Calculated properties

compound  space group  functional  electron band mass [m_e]
KNa5Bi2  P3m1  r²SCAN+rVV10  0.06
MnZnSiO4  No. 63  r²SCAN+U  0.38
Cs2Sr2NpO6  C2/m  r2SCAN  20.00
LiCsB2Br8  No. 148  r²SCAN+rVV10  1.60
thallium dihydrogen phosphite  No. 33  r2SCAN  0.72
Tl3(HSeO4)(SeO4)  Cm  r2SCAN  1.60
Pa2SCl8  C2/m  r²SCAN+rVV10  15.00
MnI2·2H2O  No. 12  r²SCAN+U+rVV10  2.10
SrBi2Se4  R-3m  r²SCAN+rVV10  0.24
Mo2O5  Pmmn  r²SCAN+U+rVV10  0.78
C10H16O3  No. 4  r²SCAN+rVV10  16.00
Na4Ac3NpS8  R-3m  r²SCAN+rVV10  0.56
GdLiTe2  No. 166  r²SCAN+rVV10  0.44
NiAl2Se4  R-3m  r²SCAN+rVV10  2.10
C6H5AgN2O2S  No. 19  r²SCAN+rVV10  6.50
ZnSbF5  P21/c  r2SCAN  0.84
PuScPbO6  No. 163  r2SCAN  9.10
strontium orthophosphate  No. 14  r2SCAN  0.56
C8H21NO3Se  No. 2  r²SCAN+rVV10  12.00
KSbI4  No. 12  r²SCAN+rVV10  0.70
NpLiRbSe3  No. 11  r²SCAN+rVV10  22.00
Pa2SrS6  No. 162  r²SCAN+rVV10  8.90
sodium aluminum tungstate  No. 15  r2SCAN  3.40
manganese(II) sulfate  No. 31  r²SCAN+U  0.56